Calculated properties

Within r2SCAN, Hf₄CuAu₃ (space group Pmm2) is found to have a bulk modulus of 147 GPa.

The (111) surface of NiPd₂Si₃ (space group Pnma) (non-spin-polarized) was studied in r2SCAN, where its workfunction equals 4.62 eV.

The (110) surface of Nb₃₅WN₁₈ (space group Cm) was studied in r2SCAN, where its surface energy σ equals 3.11 J m-2.

Sc5As2Se (space group P4/nmm) was studied in r2SCAN, where its G-modulus equals 57 GPa and its Young's modulus equals 140 GPa.

Within r2SCAN, NdSb5O12 (space group R-3m) is found to have a volumetric mass density of 6.27 g/cm3 and a signed distance to the hull of all other phases (positive above) of -8 meV/atom.

Within HSE06, Y2HfSnW2O12 (space group P2) is found to have a calculated minimum direct band gap of 1.60 eV.

Ge₃N₄ (space group P6̄) was studied in r2SCAN, where its cell volume per atom equals 13.1 Å^3/atom.

Within revTPSS, TcIrAl₃ (space group I4mm) is found to have a volumetric mass density of 8.91 g/cm3 and a N(E_F) of 0.69 per eV per atom.

Within HSE06, La₂Pd₂S₅ (space group P4₂/m) is found to have a calculated minimum direct band gap of 2.08 eV.

Within r2SCAN+rVV10, Ga₂S₃ (space group Cmc2₁) is found to have a lowest hole effective mass in any crystal direction of 0.56 mₑ, a hole effective mass in the heaviest direction of 23.05 mₑ, a splitting between the spin-up and spin-down valence band maxima of 0.00 eV and a VB1–VB2 splitting at the VBM of 0.12 eV.

Within HSEsol, ScAlO₃ (space group R3c) is found to have a formation energy of -3.50 eV atom⁻¹.

AgCuGaAlTe₄ (space group I4̄) was studied in HSE06, where its total magnetic moment per atom equals 0.00 Bohr magnetons per atom.

Within r2SCAN, La2NiN (space group Cmcm) is found to have a calculated energy band gap of 0.00 eV.

Within r2SCAN, Zr₂WC₃ (space group C2/m) is found to have a formation energy of -0.65 eV atom⁻¹.

CaRh3Ga2 (space group P6/mmm) was studied in r2SCAN, where its cell volume per atom equals 17.1 Å^3/atom.

Li₄CaO (space group P4/nmm) was studied in r2SCAN, where its G-modulus equals 17 GPa and its Young's modulus equals 42 GPa.